| formula | symmetry | system | theory | remark | result |
|---|---|---|---|---|---|
| amorphous In-Zn-O with In:Zn = 1:1 | - | O atom (bonded to 4 Zn; 1.99 Å from the defect) at interstitial H (charge -1; as a hydroxyl; nearest metals Zn at 2.6 Å, Zn at 2.6 Å, In at 2.7 Å, In at 2.7 Å and Zn at 3.0 Å) | LAK on r2SCAN geometries | such values missed their lab check; a learned potential made the glass; it may ionize in a larger cell; metals trap two of the electrons, and in HSE06 such forms are almost never as stable as charge +1; includes a lasting rearrangement of the glass | ¹⁷O NMR quadrupolar coupling parameter C_Q -1.97 MHz |
| bare TiN(100) + 16.8 F/nm² | - | recoil ejection of TiF from the surface, kick along the outward normal to the group TiF as a whole, which has 5 Ti-N bonds to the surface and whose Ti lies 1.80 Å below the highest atom, 0.71 nm² cell at 0 K | PBEsol on r2SCAN geometries | not checked against measurements | energy to remove a neutral TiF fragment to infinity without any relaxation 9.49 eV |
| amorphous In2O3 (a-In2O3) | - | O atom (bonded to 4 In; 3.95 Å from the defect) at interstitial H (charge +1; as a hydroxyl; nearest metals In at 2.4 Å, In at 2.7 Å, In at 2.8 Å, In at 2.9 Å and In at 3.7 Å) | HSE06 on r2SCAN geometries | such values missed their lab check; a learned potential made the glass | ¹⁷O NMR quadrupolar coupling parameter C_Q 3.00 MHz |
| InAlP2 | P-4m2 | Fe interstitial | r2SCAN | - | d_min(Fe–P), q = +3 2.34 Å; d_min(Fe–P), q = +2 2.36 Å; d_min(Fe–P), q = +1 2.28 Å; d_min(Fe–P), q = 0 2.32 Å |
| amorphous Ga-Zn-O with Ga:Zn = 1:1 | - | O atom (bonded to 2 Ga and 1 Zn; 2.73 Å from the defect) at an O vacancy holding one H (charge -1; as H on metal; the missing O was bonded to 2 Ga and 1 Zn; nearest metals Ga at 1.8 Å, Ga at 1.8 Å, Zn at 2.4 Å, Zn at 3.0 Å and Zn at 3.3 Å) | r2SCAN | not checked against measurements; a learned potential made the glass; metals trap two of the electrons; without the cell's charged background, about 0.2 eV higher per unit of positive charge; with the core hole its sign may differ | O 1s binding energy shift without final-state effects, relative to the O average in the defect-free film -0.78 eV; initial-state ΔBE(O 1s) vs. the same atom without the defect -0.10 eV |
| beta-Ga2O3 | - | Ca–H complex (Ca_Ga–H_i), charge +1, spin 1/2, on the Ga site with 6 O at a mean 2.00 Å, about C1 symmetry, nucleus: Ca with 6 O at 2.14 to 2.31 Å, part of the defect, 2.31 Å from the atom with the most spin | DD-PBE0 on HSE06 geometries | the isotropic part lacks core polarization | ⁴³Ca Fermi contact coupling 2.16 MHz; anisotropic ⁴³Ca hyperfine constant b (A∥ = a + 2b) -0.51 MHz |
| non-crystalline In–Ga–Zn oxide with [In]:[Ga]:[Zn] = 2:3:1 | - | mean spectrum of 8 random O atoms, defect-free, quenched sample 6, 1 eV broadening, energy scale calibrated to ZnO's measured peak | r2SCAN with half a core hole | not checked against measurements; a learned potential made the glass | O K-edge absorption cross section at the 1st of 2 peaks 1.07 Mb; maximum cross-section σ_max of O K-edge absorption peak 2 of 2 0.93 Mb |
| HfZrO4 | Pc | Al–Y complex (Al_Hf–Y_Hf), polar orthorhombic phase, Hf and Zr in alternate (001) planes, charge -2, atom: O with 1 Al at 2.00 Å, 2 Zr at 2.08 to 2.22 Å and 1 Y at 2.45 Å, 2.0 Å from the defect | r2SCAN | - | ground-state partial charge on oxygen from Bader analysis -1.43 e; Δq_Bader(O) relative to the pristine bulk -0.09 e |
| gaseous CrO2H(NMe2) | - | name: (dimethylamido)hydridodioxochromium | CCSD(T)//ωB97X-D3(BJ) | not checked against measurements | vertical electron detachment energy of the anion 2.84 eV |
| N_O in amorphous In-Ga oxide (In:Ga = 1:5) | - | Fermi level at the conduction band minimum, against ½N2 and ½O2 | HSE06 | a learned potential made the glass; not checked against measurements, and a related check on crystals missed; a single hole may be bound too weakly | std. dev. of formation energy over sites, q = 0 0.22 eV |
| V2AlC | P6_3/mmc | W-on-vanadium substitution | r2SCAN | - | W magnetic moment 0 μB; trace of the relaxation volume tensor 3.1 Å³; minimum W-C distance 2.07 Å |
| reaction Ru(acac)2(CO)2* → Ru(CH3C(O)CC(CH3)O)(acac)(CO)2* + H* on Al-terminated RuAl(100) precovered with 4.3 C2H5 per nm² | - | 1.61 nm² cell, acac: acetylacetonate | optB88-vdW//rev-vdW-DF2 | the same calculation in rev-vdW-DF2 missed its lab check on clean surfaces' barriers; it binds differently on the clean surface | ETS(covered) − ETS(clean), both relative to the gas phase 1.87 eV |
| dipolar dissociation (DD) of an isolated TeCl(NiPr2) molecule by electron impact to give TeCl⁻ and isomerized NiPr2⁺ | - | - | B2GP-PLYP-D3(BJ)//ωB97X-D3(BJ) | not checked against measurements | thermochemical onset at 0 K 4.38 eV |
| 4H-SiC | - | Cl–Ga complex (Cl_C–Ga_Si), 4H polytype, charge +1, Cs symmetry, atom: the defect's Cl, with 3 Si and 1 Ga as neighbours | r2SCAN | - | on-site force constant along the stiffest axis (all other atoms fixed) 12.4 eV/Å²; on-site force constant along the intermediate principal axis (all other atoms fixed) 11.7 eV/Å²; smallest eigenvalue of the on-site force-constant matrix with all other atoms held fixed 9.11 eV/Å² |
| surface reaction SiBr2N(CH3)2_ads → N(CH3)2_ads + SiBr2_ads on Mo5Si3(110), Si termination | - | - | optB88-vdW//rev-vdW-DF2 | not checked against measurements | reaction energy with each species adsorbed separately -0.58 eV |
| aqueous [Bi(C3H4N2)2(H2O)6]³⁺ ion | - | dodecahedral, singlet, ligand bound by 2 ring N, protonated at ring N ×2; ligand, in any protonation state: imidazole | B3LYP-D4/C-PCM with no outer waters | - | Bi–N(ring) bond length 2.373 Å; shortest Bi–Ow bond distance 2.514 Å; longest Bi–OH2 bond length 2.718 Å |
| low-cristobalite SiO2(101) (single-silanol coverage: 4.9 nm⁻²) | - | band of the O-H stretch of OH bonded to Si (one mode per cell) at the reacting site before the step O-MoOCl3* + H2O → O-MoOCl2(OH)* + HCl (earlier: MoOCl4 binds at O-H and loses Cl as HCl), 1.6 nm² cell | PBEsol | not checked against measurements | per-cell infrared absorption intensity for light polarized normal to the surface 8.9 km/mol |
| shorted FeCAP made of (001)-oriented Pca21 ZrO2 and (111)-oriented, titanium-terminated TiN electrodes | - | 8 cation planes thick, rock-salt TiN strained to fit the film, abrupt single-domain model, polarization counted from cubic fluorite, with 1/2 N added for each outermost cation at its top interface, at the top electrode | RPBE on r2SCAN+rVV10 geometries | the same calculation in r2SCAN+rVV10 missed its lab check; a band edge is near the Fermi level in r2SCAN+rVV10, so carriers may spill into the film; electrons in the film probably pin an interface's barrier; includes any change in the interface's bonding | change in electron barrier height on polarisation reversal (pointing away from the electrode minus towards it) 0.38 eV |
| gaseous BH(PH3) | - | name: hydrido(phosphine)boron | binary-encounter-Bethe (BEB) theory on G0W0 levels//ωB97X-D3(BJ) | this method missed its lab check | total electron-impact ionization cross section at the peak 8.09 Å² |
| borophosphosilicate glass with three B and two P to 14 Si (modelled as Si28B6P4O75) | - | reaction P-O + HCl → P-Cl + H-O of one molecule with one P-O bond, at one 1.56 Å bond picked for a low transition state, with the attacked P bonded to 4 O, and the leaving O to 1 P and 1 Si at an angle of 134° to the bond | r2SCAN on r2SCAN+rVV10 geometries | the same calculation in r2SCAN+rVV10 missed its lab check on reaction energies; the glass is a bond-switching model | reaction energy ΔE referenced to the isolated molecule and the bare glass, negative if favorable 0.93 eV |
| HNMe2 adsorbed on fluorinated hexagonal La2O3(0001), with 15.0 F per nm² | - | coverage 0.83 per nm², intact | ωB97M-V//r2SCAN+rVV10 | not checked against measurements; one of several forms of this termination; the surface is metastable, as it has a lower form | adsorption energy E_ads (negative = exothermic) -1.16 eV |
| O vacancy with Mg in place of Hf beside it near the interface of amorphous HfO2 on amorphous In2O3 | - | 0.6 Å into the amorphous In2O3 from interface 1 | TASK | one site in one model; the glass itself may hold the carrier; a nearby site is lower; a lower state of another sort isn't counted; involves a charge at which the stack's own anions bond to each other; the same calculation in HSE06 missed its lab check | thermodynamic charge-state transition energy (+2/0) measured from the valence band top of amorphous In2O3 0.63 eV |
| In(OH)2(H2O)-PH2 + H2O2 reaction in water (In–P bond oxidation, cluster model of InP) | - | 1 further explicit water, etchant at 1 mol/L, multistep oxidation | ωB97M-V/SMD//B3LYP-D4 | this method missed its lab check; probably too high, as this functional overestimates saddles with a long O-O bond; includes the metal's uptake of water; the metal may hold too few waters | Gibbs energy of the first transition state relative to the separated reactants (P-O forms, O-O breaks and H transfer, 25 °C) 121.9 kJ/mol |
| surface reaction NH2NH_ads → NHNH_ads + H_ads on single-crystal Rh(100) | - | - | RPBE//rev-vdW-DF2 | not checked against measurements | reaction energy with each species adsorbed separately -0.63 eV |
| the reaction Ir(MeCp)(cod)* → Ir(MeCp)* + cod* on Ir(111) precovered with 3.7 NH per nm² | - | 1.61 nm² cell, cod: 1,5-cyclooctadiene | harmonic transition-state theory on rev-vdW-DF2 | this method missed its lab check on clean surfaces' barriers; the layer has a lower arrangement that the search missed; the layer rearranges into a higher form than its reference, and a lower one may exist; the search may have missed a lower arrangement of the layer; the path may rise further; only an estimate, as no saddle converged; may be too fast, as any rise to the separated fragments isn't counted | log₁₀ of the forward rate constant kf (s⁻¹) at 200 °C -13.2; log₁₀ of the forward rate constant kf (s⁻¹) at 300 °C -8.4; log₁₀ of the forward rate constant kf (s⁻¹) at 400 °C -5.1; log10 of the reactive sticking coefficient at 300 °C, neglecting site blocking by the layer -17.4 |
| AlSb (F-43m) with S replacing 3.12% of the Sb atoms (5.4×10²⁰ cm⁻³) | - | periodic array of neutral dopants, at the undoped r2SCAN+rVV10 lattice, no spin-orbit coupling | HSE06 on r2SCAN geometries | not checked against measurements | computed EC − EV of the undoped host 1.739 eV |
| Sn_1 on clean GaN(10-10) | - | - | r2SCAN+rVV10 | this method missed its lab check on metal adatoms | ΔE_ads from the free atom (negative = exothermic) -2.839 eV |
| CH3CH(CH3)OH* dissociation to CH3C(CH3)OH* + H* on PF3/Ru(0001) with 2.9 PF3 species/nm² | - | 1.02 nm² cell | rev-vdW-DF2 | this method missed its lab check on clean surfaces' barriers; any barrier to entering the layer is left out | energy of the activated complex relative to the reactant in the gas phase -0.27 eV |
| CCHCHC* → CHCHC* + C* over the Si-terminated hexagonal MoSi2(10-11) surface | - | - | harmonic transition-state theory on rev-vdW-DF2 | this method missed its lab check on barriers | log₁₀ of the forward rate constant kf (s⁻¹) at 200 °C -0.6; log₁₀ of the forward rate constant kf (s⁻¹) at 300 °C 1.9; log₁₀ of the forward rate constant kf (s⁻¹) at 400 °C 3.7; log₁₀(k_−1/s⁻¹), reverse step, per site with θ = 1 for each reacting adsorbate, T = 300 °C 0.1 |
| fluorinated alpha-Al2O3(0001), 10.2 F/nm² | - | reaction Al* + 3 F* + 2 H2O(g) → Al vacancy + AlF(OH)2(g) + 2 HF(g) at a top Al atom (originally bonded to 3 F and 3 O), in a rebuilt form of the surface, 1.37 nm² cell | HSE06-D3(BJ)//r2SCAN+rVV10 | r2SCAN+rVV10 missed its lab check on which materials etch; the surface has many rebuilt forms, and lower ones may exist | ΔE_overall per atom removed 5.45 eV |
| a-In-Ga-Zn-O (In:Ga:Zn = 4:2:3) containing an F_i defect | - | at a site where it rests at charge -1 as a fluoride ion, with F bonded to Zn at 2.05 Å, In at 2.19 Å, In at 2.31 Å, Fermi level at the conduction band minimum, against ½F2 | HSE06 | a learned potential made the glass; not checked against measurements; one site in one model; includes a lasting rearrangement of the glass | E^f (q = -1) -3.87 eV |
| amorphous In-Ga-Zn oxide (In:Ga:Zn = 1:1:4) | - | Zn atom (bonded to 4 O; 3.58 Å from the defect) at an O vacancy (charge 0; the missing O was bonded to 1 In and 3 Zn; nearest metals Zn at 1.5 Å, Zn at 1.6 Å, Zn at 1.6 Å, In at 2.4 Å and Zn at 3.6 Å) | LAK on r2SCAN geometries | such values missed their lab check; a learned potential made the glass | ⁶⁷Zn NMR quadrupolar coupling parameter C_Q -28.7 MHz |